Formula & System & Functional & Remark & Result \\
\hline
CH$_3$C(CH$_2$)OH(a) → CH$_3$C(CH)OH(a) + H(a) on the Cu(111) facet & - & r²SCAN+rVV10//rev-vdW-DF2 & not checked against measurements & reaction energy (each species adsorbed separately) 0.31 eV \\
ceria (CeO$_2$) & carbon-on-cerium substitution & r²SCAN with HSE06 band edges & r2SCAN misplaces the host's 4f levels; the host's gap may be too narrow; the carriers probably lie mostly on the host's atoms & transition level above valence band (+4/0) 1.05 eV; transition level below conduction band (+4/0) 2.58 eV \\
gas-phase abstraction Cu(iPr-amd) + Cl → Cu(CH3CH(CH2)NC(CH3)NCH(CH3)CH3) + HCl & iPr-amd: N,N'-diisopropylacetamidinate & ωB97X-D3(BJ) & - & Hirshfeld charge on the Cu in the first product 0.43 e; Cl-H distance (new bond in the second product) 1.28 Å; Cl-H Mayer bond order (new bond in the second product) 0.99; Hirshfeld charge on the Cl in the second product -0.13 e \\
amorphous In-Ga-Zn oxide (In:Ga:Zn = 1:2:1) & In atom (bonded to 6 O; 2.58 Å from the defect) at interstitial H (charge -1; as a hydroxyl; nearest metals In at 2.5 Å, In at 2.6 Å, In at 2.6 Å, Ga at 2.9 Å and In at 3.0 Å) & HSE06 on r²SCAN geometries & such values missed their lab check, which had only other elements; a learned potential made the glass; it may ionize in a larger cell; metals trap two of the electrons, and in HSE06 such forms are almost never as stable as charge +1; includes a lasting rearrangement of the glass & quadrupole coupling C_Q of ¹¹⁵In 127 MHz \\
gaseous ZnI & name: zinc monoiodide & ωB97M-V//ωB97X-D3(BJ) & - & change in the cation's energy on relaxing from the neutral's geometry -0.08 eV; change in the anion's energy on relaxing from the neutral's geometry -0.36 eV \\
gaseous RuH4 & name: ruthenium tetrahydride & B2GP-PLYP-D3(BJ)//ωB97X-D3(BJ) & not checked against measurements & vertical ionization energy 8.80 eV; adiabatic ionization energy (the cation is rearranged) 8.02 eV; vertical electron affinity 0.26 eV; adiabatic electron affinity 0.66 eV; anion vertical detachment energy 2.04 eV \\
pristine (111) facet of Ir & ordered monolayer of the thiol C18H38S (R-SH → RS* + ½ H2, R = octadecyl), 4.49 × 10¹⁴ molecules/cm², 2 per cell & BEEF-vdW on rev-vdW-DF2 geometries & this kind of calculation missed its lab check; such changes were mostly too negative & change in work function on coating -1.95 eV \\
amorphous mixed oxide of indium, gallium and zinc in the atomic proportions 2:1:3 & O atom (neighbours Zn at 2.00 Å (which has 4 O), In at 2.13 Å (5 O), Zn at 2.14 Å (4 O), Zn at 2.14 Å (5 O); 2.81 Å from the defect) at an O vacancy holding one H (charge +1; as H on metal; the missing O was bonded to 2 In and 1 Zn; nearest metals Zn at 1.8 Å, In at 2.0 Å, In at 2.3 Å, In at 3.3 Å and Zn at 3.5 Å) & LAK on r²SCAN geometries & such values missed their lab check; a learned potential made the glass & quadrupole coupling C_Q of ¹⁷O -0.80 MHz; field-gradient asymmetry η 0.67 \\